Computed values

r²SCAN+rVV10 predicts that a shorted metal-ferroelectric-metal structure of Pca2_1 Hf₀.₅Zr₀.₅O₂(111) with Ru(0001) as top and bottom electrodes (6 cation planes thick, ordered alloy, hcp Ru strained to fit the film, abrupt single-domain model, polarization counted from cubic fluorite, polarized from bottom to top, with one added O atom just above cation plane 1 from the bottom (by its place in the cubic fluorite), one per 45 Å², neutral cell, planes counted from the interface that the polarization points away from) (remark: not checked against measurements; the defect is spread over several sites) has a cation ⟨q_Bader⟩ in cation layer 1 of 2.61 e, a cation ⟨q_Bader⟩ in cation layer 2 of 2.67 e, a cation ⟨q_Bader⟩ in cation layer 3 of 2.67 e, a cation ⟨q_Bader⟩ in cation layer 4 of 2.67 e, a cation ⟨q_Bader⟩ in cation layer 5 of 2.67 e and a cation ⟨q_Bader⟩ in cation layer 6 of 2.53 e.
HSE06 on r²SCAN geometries predicts that an O atom (neighbours Ga at 1.85 Å (which has 4 O), Ga at 1.85 Å (4 O), Zn at 1.89 Å (3 O); 2.84 Å from the defect) at an O vacancy (charge 0; the missing O was bonded to 2 Ga and 1 Zn; nearest metals Ga at 1.5 Å, Ga at 1.8 Å, Zn at 2.7 Å, Ga at 3.4 Å and Zn at 3.5 Å) in amorphous 1:3:2 indium-gallium-zinc oxide (remark: such values missed their lab check; a learned potential made the glass) has a C_Q(¹⁷O) of 5.75 MHz and a quadrupolar asymmetry parameter η_Q of 0.23.
HSE06 on r²SCAN geometries gives an In atom (neighbours O at 2.07, 2.13, 2.15, 2.16 and 2.21 Å; nearest metal Ga at 3.18 Å; 4.75 Å from the defect) at an O vacancy (charge +1; the missing O was bonded to 2 Ga and 1 Zn; nearest metals Ga at 1.8 Å, Ga at 1.8 Å, Zn at 2.1 Å, Zn at 2.9 Å and Zn at 3.6 Å) in InGaZnO₄ in a low-density amorphous state at 5.24 g/cm³ (remark: not checked against measurements; a learned potential made the glass; the structure isn't a minimum in HSE06; this method's Ga and In couplings were 30 to 70% too small in two measured radicals; the isotropic part lacks core polarization; this form is never the stable one in HSE06) a ¹¹⁵In isotropic hyperfine coupling constant of 56.6 MHz, a principal hyperfine parameter A_ii of ¹¹⁵In (smallest in magnitude) of 55.5 MHz, an intermediate-magnitude principal value of the ¹¹⁵In hyperfine tensor of 55.6 MHz and a ¹¹⁵In HFCC (largest-magnitude principal component) of 58.7 MHz.
ωB97M-V//ωB97X-D3(BJ) gives the gas-phase abstraction Rh(EtCp)(chd) + H → Rh(cyclo[C(CHCH3)CHCHCHCH])(chd) + H2 (chd: 1,3-cyclohexadiene) (remark: this method missed its lab check on activation energies) an enthalpy of activation at 298 K (doublet pathway, from separated reactants) of 17.9 kJ mol⁻¹.
r²SCAN on r²SCAN+rVV10 geometries gives an S atom (in SH; bonded to H, and to Si and Co of the surface) of reacted H2S (split into SH (on Co and Si) and H (on Co)) on adsorbate-free (111) surface of CoSi₂ with Si/Co/Si as its top three atomic layers (θ = 0.91 nm⁻²) (remark: other products may be lower) an initial-state Bader charge of S (no core hole) of -0.53 e, a final-state partial charge on S from Bader analysis, including the charge of the core hole of -0.45 e and an adsorbate Bader electron gain in the core-hole state (overstates charge transfer) of 0.60.
CCSD(T)//ωB97X-D3(BJ) gives Ru(allyl)(g) + e⁻ → Ru(g) + allyl⁻(g) (remark: not checked against measurements; some of this molecule's thresholds have a large triples correction; an atom's spin-orbit lowering may be too small) a minimum energy thermochemically required for the reaction at 0 K of 2.35 eV.
PBEsol on r²SCAN geometries predicts that the aluminum vacancy at the unstable stacking fault of the [001](110) slip system in ruthenium monoaluminide (space group Pm-3m) (remark: not checked against measurements; the reference site may not be converged; the straight path's top, though a path that relaxes sideways is lower) has a segregation energy at the site closest to the fault plane (negative = bound) of -0.580 eV.
r²SCAN gives Cu on Zr's site at the I2 stacking fault on (0001) in Zr (space group P63/mmc) (remark: this method missed its lab check) a change in fault energy per 1% of sites, estimated for a dilute random solid solution of -7.2 mJ/m².
HSE06 predicts that the Mn(Si) defect in beta-trisilicon tetranitride (charge +1, spin 1, about Cs symmetry, nucleus: Si with 4 N at 1.72 to 1.75 Å, 2.95 Å from the atom with the most spin, mean of 2 alike) (remark: the isotropic part lacks core polarization) has a ²⁹Si isotropic hf coupling (A_xx + A_yy + A_zz)/3 of -7.65 MHz and an axial spin-dipolar term b of the ²⁹Si A-tensor (A∥ = a_iso + 2b) of -1.07 MHz.
r²SCAN+rVV10 on rev-vdW-DF2 geometries gives an ordered monolayer of the alcohol C8H18O (R-OH → RO* + ½ H2, R = octyl) on adsorbate-free Cu(111) surface (coverage 5.21 molecules nm⁻², 2 per surface cell) (remark: not checked against measurements) a per-molecule reaction energy ΔE_r (from the uncoated surface and gaseous reactant, ΔE_r < 0 favorable) of -0.94 eV and a bare-substrate work function of 4.95 eV.
HSE06 gives a Ga dangling bond (backed by three N) with added F near the interface of SiO2 on the polar faces of GaN (0.6 Å deep in GaN, interface 1, Ga-face (0001) GaN/SiO₂) (remark: one site in one model; the site was built around H, so may be tight; a lower structure may be missing; not checked against measurements) a binding energy (positive if bound) relative to interstitial F 4.9 Å into the GaN (Fermi level at mid-gap of GaN) of 3.66 eV and a binding energy (positive if bound) relative to interstitial F 4.9 Å into the GaN (Fermi level at the CBM of GaN) of 3.38 eV.
r²SCAN+rVV10//rev-vdW-DF2 predicts that H₂ on Si-terminated tetragonal WSi₂(112) (remark: the same calculation in rev-vdW-DF2 missed its lab check) has an adsorption energy (negative values indicate binding) of -0.06 eV.
a collision-limit estimate on CCSD(T)//PBE0-D3(BJ) predicts that the gas-phase reaction SeCl(NMe2) → SeCl + NMe2 (remark: not checked against measurements) has a maximum possible log10 k∞ at 200 °C, k∞ in s⁻¹ of -7.2, a maximum possible log10 k∞ at 300 °C, k∞ in s⁻¹ of -2.7 and a maximum possible log10 k∞ at 400 °C, k∞ in s⁻¹ of 0.4.
LAK + Landauer transport predicts that the Σ3 [1-10] asymmetric tilt grain boundary joining (22-1) and (001) grain faces in CsCl-type RhAl (remark: the same calculation in r2SCAN missed its lab check on pure metals' clean boundaries) has a specific resistance (resistance × area) of 4.10 fΩ m², a mean electron reflectivity seen from the (22-1) grain of 61.6 %, a mean electron reflectivity seen from the (001) grain of 65.7 % and a conductance per area from the Landauer formula of 0.1554 ×10¹⁵ S/m².
r²SCAN+rVV10 predicts that the band of the bend of CH bonded to two C and Hf (the 4th highest in wavenumber of 5 such; 6 modes per cell) at the reacting site after the step O-H* + Hf(MeCp)2Me(OMe) → O-Hf(MeCp)2(OMe)* + CH4 on α-cristobalite SiO2(101) with 4.9 single silanols per nm² (1.6 nm² cell) (remark: such values missed their lab check in r2SCAN+rVV10; the product may have lower forms) has a harmonic vibrational frequency of the band's lowest mode of 818 cm^-1, a highest harmonic frequency in the band of 917 cm^-1, a band position in the harmonic approximation with the electric vector perpendicular to the surface of 831 cm^-1 and an IR frequency in the harmonic approximation, with the E-field along the surface of 859 cm^-1.
r²SCAN predicts that interstitial F in a stack of a-SiO₂ between Mo(110) electrodes, O-enriched by 1.8 per nm² (at interface 1, 5.7 Å from the electrode's outer plane, in amorphous SiO₂, 8.9×10¹³ per cm²) (remark: one site in one model) has an electron transfer to the electrode from the defect (QTAIM/Bader), number of electrons of -0.51, a charge state of the F atom by Bader charge partitioning of -0.87 e and a shortest interatomic distance from the F atom to a bonded neighbor, Si of 1.58 angstrom.